Task: estimate the LAK on r²SCAN geometries result for a Zn atom (bonded to 4 O at 1.95 to 2.03 Å) in amorphous In-Ga-Zn oxide (In:Ga:Zn = 4:1:1) (defect-free, quenched sample 2) (remark: such values missed their lab check; a learned potential made the glass).
Answer: ⁶⁷Zn quadrupole coupling constant (C_Q) -16.3 MHz

Task: estimate the PBE0-D3(BJ)//ωB97X-D3(BJ) result for the gas-phase EI fragmentation pathway InHI2 + e⁻ → InHI + I⁺ + 2e⁻ (remark: not checked against measurements).
Answer: 0 K thermochemical threshold energy 13.15 eV

Task: estimate the DD-PBE0 on HSE06 geometries result for the complex formed by C substituting for Al and N substituting for O in alpha-Al2O3 (R-3c) (charge -1, spin 1/2, about C1 symmetry, nucleus: Al with 5 O at 1.87 to 1.99 Å and 1 N at 2.01 Å, 2.87 Å from the atom with the most spin) (remark: this charge is never the stable one).
Answer: local spin population from Voronoi analysis 0.013 electrons

Task: estimate the r²SCAN+rVV10 result for one CO2 molecule in Si32C16O48H32 supercell representing OSG (SiCOH) with one CH2 bridge per three oxygen bridges (at rest in the lowest-energy site of one cell, centered 2.76 Å from the nearest atom of the pristine glass, shortest contact O–H 2.62 Å) (remark: the glass is a bond-switching model).
Answer: total Bader charge of the molecule -0.02 e, maximum intramolecular bond distance 1.169 Å, Δr_max of the host atoms 0.14 Å and host strain energy 0.03 eV

Q: What does harmonic transition-state theory on r²SCAN+rVV10//rev-vdW-DF2 give for the reaction Al(MeCp)I* → AlI* + (MeCp)* on Al/Sc-terminated Al3Sc(111) (remark: the same calculation in rev-vdW-DF2 missed its lab check on barriers; an adsorbate has partly split)?
A: The log10 of the forward rate constant in s⁻¹ at 200 °C is 9.7, the log10 of the forward rate constant in s⁻¹ at 300 °C is 10.1 and the log10 of the forward rate constant in s⁻¹ at 400 °C is 10.4.

Task: estimate the r²SCAN ΔSCF on r²SCAN+rVV10 geometries result for a C atom (in CO; bonded to O, and to 3 Mo of the surface) of the adsorbed product of the step W(CO)6 → W(CO)5* + CO* on pristine Mo(110) (surface coverage 0.89 nm⁻²) (remark: its lab check passed, but had no case like this; the product may have lower forms).
Answer: C 1s XPS peak position on a Fermi-referenced binding-energy scale calibrated with one measured line 284.48 eV

Task: estimate the LAK ΔSCF on r²SCAN geometries result for an In atom (neighbours O at 2.04, 2.11, 2.13, 2.16, 2.17 and 2.54 Å; nearest metal Zn at 3.16 Å; 3.64 Å from the defect) at an O vacancy (charge +2; the missing O was bonded to 1 In and 2 Ga; nearest metals Ga at 2.3 Å, In at 2.5 Å, Ga at 2.6 Å, In at 3.1 Å and In at 3.6 Å) in a-In–Ga–Zn–O with cation ratio In:Ga:Zn = 2:1:1 (remark: not checked against measurements; a learned potential made the glass; without the cell's charged background, about 0.2 eV higher per unit of positive charge).
Answer: In 3d binding energy relative to the average for indium in the defect-free film -0.81 eV

Q: What does DD-r²SCAN give for Ta substituting for Hf in monoclinic HfZrO4 (Pc) (atomically ordered alloy, global-minimum geometry for each charge state q) (remark: not checked against measurements)?
A: The charge-state transition level (0/-1) referenced to the VBM is 5.46 eV, the ∂(ε(0/-1) − E_VBM)/∂P is 20 meV/GPa and the d[EC − ε(0/-1)]/dP is -6 meV/GPa.

Q: What does rev-vdW-DF2 give for the dissociation step *CHCHO → *HCO + *CH on the (111) facet of Ir (remark: this method missed its lab check)?
A: The forward barrier Ea,fwd, referenced to the adsorbed reactant is 0.60 eV.

Task: estimate the r²SCAN on r²SCAN+rVV10 geometries result for a Si atom (in a molecule with no bond to the surface; bonded to N and 3 C; one of 2 alike) of intact adsorbed SiMe3(NHSiMe3) on amorphous SiO2 with 4.1 OH per nm² (coverage 0.69 per nm²) (remark: one small patch, and a learned potential made the glass; the surface is metastable, as it has a lower form).
Answer: ground-state Bader charge of Si 2.87 e, q_Bader(Si) with the core hole (hole charge included) 2.10 e, Bader electron gain ΔN of the adsorbate in response to core ionization (overestimates the transferred charge) 0.06 and max–min spread in initial-state Si 2p3/2 chemical shifts among like atoms 0.12 eV

Task: estimate the r²SCAN result for cleavage along the (011) plane of orthorhombic TiSi2 (Fddd) (C54 phase, b < a < c) (remark: this method missed its lab check; r2SCAN probably overstates the clean faces' magnetism; leaves out plastic flow and lattice trapping).
Answer: mode I critical stress intensity factor from the Griffith criterion, minimized over crack-front directions 1.08 MPa m^0.5 and maximum Griffith mode-I fracture toughness over crack-front directions 1.13 MPa m^0.5

Task: estimate the DD-r²SCAN result for a N interstitial in monoclinic HfO2 (P2_1/c) (M_tot = 1 μ_B at q = -2, M_tot = 0 μ_B at q = -3) (remark: one charge is never the lowest (negative U); the same atoms are lower as another defect; such values missed their lab check).
Answer: vertical emission energy for radiative capture of an electron by the defect in charge state -2 1.10 eV and vertical excitation energy from the defect level to the CBM, initial charge state -3 4.87 eV

Q: What does r²SCAN give for the complex formed by Ge substituting for Si and a vacancy on the N sublattice in beta-Si3N4 (P6_3/m) (at the N site with 3 Si neighbors (average distance 1.74 Å), spin moment 0 μB in the -1 charge state and 1 μB in the -2 charge state, with the -1 charge state in a metastable structure) (remark: such values missed their lab check)?
A: The Franck–Condon shift dFC in charge state -1, from the geometry of charge state -2 is 1.00 eV, the Huang–Rhys factor in charge state -1, starting from the geometry of charge state -2 is 21, the 1D effective phonon energy ħΩ, charge -1, -1/-2 CCD is 42 meV, the Franck–Condon shift dFC in charge state -2, from the geometry of charge state -1 is 0.92 eV, the Huang–Rhys factor in charge state -2, starting from the geometry of charge state -1 is 20 and the 1D effective phonon energy ħΩ, charge -2, -1/-2 CCD is 38 meV.

Task: estimate the HSE06 on r²SCAN geometries result for an O atom (bonded to 1 In, 2 Ga and 1 Zn; to 1 In, 1 Ga and 1 Zn without the defect; 3.25 Å from the defect) at interstitial H (charge -1; as a hydroxyl; nearest metals Ga at 2.5 Å, In at 2.7 Å, Zn at 3.0 Å, In at 3.4 Å and In at 3.5 Å) in amorphous InGaZnO4 (cooled at 270 K/ps) (remark: such values missed their lab check; a learned potential made the glass; it may ionize in a larger cell; metals trap two of the electrons, and in HSE06 such forms are almost never as stable as charge +1).
Answer: ¹⁷O quadrupolar coupling constant C_Q 4.65 MHz

Q: What does HSE give for a H interstitial in zincblende AlP (F-43m)?
A: The maximum stable charge state, q_max is 1 e and the lowest value of q among the stable charge states is -1 e.

Q: What does a collision-limit estimate on ωB97M-V//PBE0-D3(BJ) give for the gas-phase reaction NiCl2(PH3) → NiCl2 + PH3 (remark: not checked against measurements; a ground state's spin is unsure)?
A: The upper limit of log10 k∞ (k∞ in s⁻¹) at 200 °C is 7.4, the upper limit of log10 k∞ (k∞ in s⁻¹) at 300 °C is 8.9 and the upper limit of log10 k∞ (k∞ in s⁻¹) at 400 °C is 9.9.

Q: What does ωB97X-D3(BJ) give for the bimolecular gas-phase exchange InCl3 + Si2H6 → InHCl2 + SiH3SiH2Cl?
A: The new In–H bond length in the first product is 1.69 Å, the Mayer bond order between the newly bonded In and H atoms in the first product is 0.95, the Hirshfeld charge of In in the first product is 0.62 e, the interatomic distance R(Si-Cl) of the newly created bond in the second product is 2.06 Å, the MBO of the newly formed Si–Cl bond in product 2 is 1.11 and the Hirshfeld charge of the reaction-site Si atom in the second product is 0.25 e.

Q: What does HSE06 on r²SCAN geometries give for Ru diffusion by exchange with a vacancy in hexagonal Ti2AlC (P6_3/mmc) (substitutional on the Al site, paired with V_Al) (remark: not checked against measurements; a lower path may be missing; a hybrid on so coarse a k-mesh is unreliable in a metal; activation energies built on it missed their lab check)?
A: The barrier to migration parallel to the (001) plane is 0.92 eV.

Task: estimate the TASK result for interstitial-type O defect near the boundary of non-crystalline Al2O3 on non-crystalline InGaZnO4 (2.3 Å into the amorphous Al2O3 from interface 1, bonded to 1 Al + 1 In + 1 O at charge +1, bonded to 2 Al + 1 In at charge -2) (remark: one site in one model; a metastable level in HSE06; the glass itself may hold the carrier; includes a wider rearrangement of the stack; the defect moves or rebonds away from this site; not converged with the cell's size; the same calculation in HSE06 missed its lab check).
Answer: Et − Ev (0/-1), a-InGaZnO4 0.59 eV and Et − Ev (-1/-2), a-InGaZnO4 0.70 eV

Task: estimate the RPBE result for In (I4/mmm) (remark: not checked against measurements).
Answer: ballistic conductance per unit area across the (001) plane 0.963 ×10¹⁵ S/m², ballistic conductance per unit area across the (100) plane 0.904 ×10¹⁵ S/m², ballistic conductance per unit area across the (110) plane 0.956 ×10¹⁵ S/m², ballistic conductance per unit area across the (101) plane 0.943 ×10¹⁵ S/m², ballistic conductance per unit area across the (111) plane 0.927 ×10¹⁵ S/m² and ballistic conductance per area, mean over all planes 0.935 ×10¹⁵ S/m²

Q: What does optB88-vdW//rev-vdW-DF2 give for the reaction RuO3* → RuO2* + O* on Ru(0001) precovered with 3.9 C per nm² (1.02 nm² cell) (remark: the same calculation in rev-vdW-DF2 missed its lab check on clean surfaces' barriers; the search may have missed a lower arrangement of the layer)?
A: The transition-state destabilisation relative to the clean surface, both energies referenced to the gas (positive = less stable) is 0.78 eV.

Task: estimate the LDA result for tetragonal (P42/nmc) ZrO2 with Be on 3.12% of the cation sites and compensating vacancies on 1.56% of the O sites (clamped to the polar phase's (111) plane at 0% biaxial strain, in its own lowest orientation, one quasi-random Zr31BeO63 cell) (remark: not checked against measurements).
Answer: shortest edge length of the pseudo-cubic unit cell 5.029 Å, second-longest pseudocubic lattice parameter 5.038 Å and longest edge of the pseudocubic cell 5.116 Å

Q: What does r²SCAN give for an O atom (bonded to 3 In and 1 Zn; 3.01 Å from the defect) at interstitial H (charge +1; as a hydroxyl; nearest metals Zn at 2.6 Å, In at 2.8 Å, Zn at 2.8 Å, In at 2.9 Å and Ga at 3.0 Å) in a-In–Ga–Zn–O with cation ratio In:Ga:Zn = 5:1:3 (remark: not checked against measurements; a learned potential made the glass; includes a lasting rearrangement of the glass; without the cell's charged background, about 0.2 eV higher per unit of positive charge; with the core hole its sign may differ)?
A: The O 1s binding energy shift in the initial-state approximation, relative to the O mean in the pristine film is -0.30 eV and the defect-induced initial-state shift in the O 1s binding energy of the same atom is 0.07 eV.

Q: What does r²SCAN + spin-orbit coupling + Boltzmann transport with a constant mean free path give for rhombohedral Zr3O (R-3c) (structure optimized with r2SCAN) (remark: not checked against measurements)?
A: The orbital magnetoresistance with the field perpendicular to the current (three-axis average, field × mean free path = 100 T nm) is 2.5 %, the orbital magnetoresistance with the field perpendicular to the current (three-axis average, field × mean free path = 1000 T nm) is 71 %, the longitudinal orbital magnetoresistance Δρ/ρ at Bℓ = 100 T nm, averaged over three axes is 0.96 % and the longitudinal orbital magnetoresistance Δρ/ρ at Bℓ = 1000 T nm, averaged over three axes is 13 %.

Task: estimate the rev-vdW-DF2 result for Cu(CH3C(O)CHC(CH2)O)(P(CH3)3) adsorbed on Cu(111).
Answer: q_Bader(ads) -0.34 e, ΔWF on adsorption, 1.41 nm² per adsorbate -1.11 eV and ω_max of the adsorbate (harmonic) 3082 cm⁻¹

Q: What does B2GP-PLYP-D3(BJ)//ωB97X-D3(BJ) give for Br-atom loss on electron ionization of gaseous SbBr3 (products: SbBr2⁺ + Br + 2 e⁻) (remark: not checked against measurements)?
A: The 0 K thermochemical threshold energy is 10.79 eV.

Task: estimate the ωB97M-V/C-PCM//B3LYP-D4 result for the aqueous-phase oxidation of Si(SiH3)2(OH)-GeH3 (a cluster representing SiGe) at the Si-Ge bond by the HO2⁻ ion (3 extra explicit H2O, [etchant] = 1 M, multistep oxidation pathway) (remark: this method missed its lab check; in ωB97M-V/SMD it lies below a neighboring minimum, so is no barrier from that side).
Answer: ΔG_TS1 relative to the sum of the isolated reactants (Si–O bond making, T = 25 °C) 11.3 kJ/mol

Task: estimate the r²SCAN+rVV10 + spin-orbit coupling result for Al adsorbed on free-standing monolayer 1T-PtSe2 (remark: depends on the cell's size; the same atoms are lower as another defect; such values missed their lab check).
Answer: charge-state transition level (+1/0) referenced to the VBM 0.27 eV, charge-state transition level (+1/0) under the CBM 1.12 eV, defect level ε(+1/0) with respect to the vacuum level -5.48 eV, charge-state transition level (0/-1) referenced to the VBM 1.59 eV, charge-state transition level (0/-1) under the CBM -0.20 eV and defect level ε(0/-1) with respect to the vacuum level -4.16 eV

Q: What does DLPNO-CCSD(T)/CBS//B3LYP-D4 plus ωB97M-V/SMD solvation give for aqueous hydrolysis of the silicon–nitrogen bond by H2O in silicon nitride modeled as the Si(NH2)F2-NHSiH3 cluster (model with 3 extra explicit waters, reacting associatively in pure water) (remark: this method missed its lab check)?
A: The ΔG (separated reactants → TS4, Si–O bond forms, T = 25 °C) is 17.2 kJ/mol, the ΔG of adduct intermediate IM4 with respect to the separate reactants at 25 °C is 9.9 kJ/mol, the ΔG(TS5) vs. separated reactants (2 H transfers, 25 °C) is 37.9 kJ/mol, the free energy of intermediate 5 (adduct) at 25 °C with respect to the separated reactants is -37.9 kJ/mol, the free energy of the sixth transition state (Si-N bond breaking) relative to the isolated reactants at 25 °C is -16.6 kJ/mol and the Gibbs energy ΔG of the post-reactive complex relative to the reactants at infinite separation (25 °C) is -52.5 kJ/mol.

Task: estimate the rev-vdW-DF2//r²SCAN+rVV10 result for the reaction O-H* + MoO2(acac)2 → O-MoO(OH)(acac)2* (MoO2(acac)2 = bis(acetylacetonato)dioxomolybdenum) on a-TiO2 (4.1 OH/nm²) (supercell area of 1.46 nm²) (remark: r2SCAN+rVV10 missed its lab check on barriers; a higher saddle may lie on the way; a lower path may exist; a lower, reacted state exists; one patch of a glass that a learned potential made).
Answer: ΔE‡ (from the adsorbed state) 1.21 eV

Task: estimate the binary-encounter-Bethe (BEB) theory on Hartree-Fock orbitals with an ωB97M-V threshold result for gaseous GaHI (name: hydridoiodogallium) (remark: not checked against measurements).
Answer: electron-impact TICS at 10 eV 0.277 Å², electron-impact TICS at 12 eV 1.28 Å², electron-impact TICS at 15 eV 3.02 Å², electron-impact TICS at 20 eV 5.33 Å², electron-impact TICS at 30 eV 7.76 Å² and electron-impact TICS at 50 eV 9.07 Å²

Task: estimate the LC-ωPBE-D3(BJ)/SMD//B3LYP-D4 result for the aqueous cleavage of the Si-O bond of Si(OSiH3)2(CH3)-OSiH3 (a cluster model of a low-k organosilicate) by water (3 further explicit waters, in pure water, associative path) (remark: this method missed its lab check).
Answer: activation free energy at 25 °C (largest rise from the reactants or any earlier minimum) 112.1 kJ/mol and lg(k/s⁻¹) per bond from Eyring theory in pure H2O at 25 °C -6.8